{"compound": "CuSnCl3", "space_group": "Pm", "method": "DFT (PBEsol)", "mean distance from the Cu site to its 5 nearest neighbours [Å]": 2.529}